Task: estimate the r²SCAN result for Ti3Ba6Te2O18 (Imm2).
Answer: modulus of rigidity 57 GPa and tensile modulus 138 GPa

Q: What does r2SCAN+rVV10 give for GaNaGeSe4 (I-4)?
A: The modulus of rigidity is 9 GPa and the tensile modulus is 24 GPa.

Q: What does r²SCAN give for Y3SnN (P63/mmc)?
A: The crystal density is 5.86 g/cm3, the energy above the convex hull of competing phases is 72 meV/atom, the cohesive energy is 5.26 eV per atom and the total density of states (TDOS) at E_F is 0.50 per eV per atom.

Q: What does RPBE give for GaAg6Ge9As12 (I-4) (slab: large)?
A: The ΔE_H (RPBE) is -0.40 eV, the ΔE_Cl (RPBE) is -0.92 eV and the ΔE_H* − ΔE_Cl* (RPBE) is 0.52 eV.